TaNb3C2 in Pmn21, (100) surface, 9.2 Å film by r2SCAN -> surface energy 3.33 J/m2
Sr3PdP4 in Immm, (100) surface, 11.5 Å film by HISS -> density of states within about 0.2 eV of the Fermi level 0.442 states/eV per atom
L12 TiPt3, Zr at the Ti position, 1 in 8 by r²SCAN+SOC -> density of states within about 0.4 eV of the Fermi level 0.581 states/eV per atom
SnPtO4 in P2/m by PBEsol -> theoretical widest gap near the Fermi level 0.450 eV, theoretical gap between filled and empty levels 0.450 eV
Ruddlesden–Popper Sr3Ti2O7 in I4/mmm, K substituting for Sr (12-fold site), 1 in 6 by r2SCAN -> substitution energy 4.90 eV
Cd3Hg2Se5 in R3m, (11-20) surface, 6.5 Å film by PBEsol -> electron affinity 4.36 eV
MgZr2Pt(110) surface in P4mm, 7.0 Å film by HSE06 -> theoretical band gap 0.00 eV
ScIn2AlN4 in R3m by HSE06 -> theoretical band gap 2.77 eV
Mn2ZrWO8 in Cmmm by r2SCAN (remark: not the ground state) -> hole mass (harmonic mean over directions) 0.687 m_e, largest spin moment on one atom 3.469 μB
YTe2 in P4/nmm, neutral interstitial N atom, 24-atom cell by PBEsol (remark: doubtful) -> density of states within about 0.4 eV of the Fermi level 0.394 states/eV per atom
Ti2MnPt2CuAl2 in P-4m2 by r²SCAN+SOC -> density of states within about 0.4 eV of the Fermi level 0.366 states/eV per atom
La3Ta2N6 in I4/mmm by optB88-vdW (remark: doubtful: it includes the strain energy of another functional's geometry) -> formation energy -1.72 eV/atom